Simulation summary

C2H8N2 (P21/c), at 3 GPa by HSE06+D3 → computed E$_{gap}$ 6.15 eV
Al$_2$SnZnMg (I4mm) by rMS-RPBEl → computed E$_{gap}$ 0.00 eV
SbGaH$_6$ (Fm$\bar{3}$m) by PBEsol → computed E$_{gap}$ 0.00 eV
Sr$_3$BaO$_3$ (Imm2) by PBE0 → computed E$_{gap}$ 1.23 eV
In6AlN5Sb2 (R3m) by r²SCAN → computed E$_{gap}$ 0.00 eV
scheelite-type barium tungstate, -0.75% biaxial strain in the (001) plane by LDA → computed E$_{gap}$ 4.58 eV
AlSe2 (P-1), on the lattice of AlS2 by LDA → computed E$_{gap}$ 0.40 eV
BiCu$_4$Au$_5$ (P3m1) by vdW-DF-C09 → computed E$_{gap}$ 0.00 eV
ordered HfPtS$_{1.5}$Se$_{2.5}$ (P3m1), at 2 GPa by r²SCAN+rVV10 → computed E$_{gap}$ 0.16 eV
Ag$_2$SiSeTe$_2$ (Cmc2$_1$) by PBE0 → computed E$_{gap}$ 1.75 eV
Pb$_3$O$_4$ (lead tetroxide) (P4$_2$/mbc), -2.4% uniaxial strain along [110] by HSE06 → computed E$_{gap}$ 2.03 eV [measured: unstrained Pb3O4 (red lead, P42/mbc): band gap = 2.25 eV]
AlRh$_2$Mn (P4/mmm) by HSE06 → computed E$_{gap}$ 0.00 eV